crystal; symmetry; system; method; remark; energy relative to the P1 ordering with 67% unlike pairs [meV atom⁻¹]
triclinic AgCuGa2Te3Se; P1; P1 chemical order, 50% hetero-pairs; PBEsol; -; 37.72
triclinic Zr3S2Te2Se2; P1; P1 chemical order, 60% hetero-pairs; LDA; doubtful: it includes the strain energy of another functional's geometry; 0.750
HfZr2S5Te; P1; P1 order with 56% unlike pairs; PET-OMat-S+D3(BJ) (machine-learned potential); -; 0.031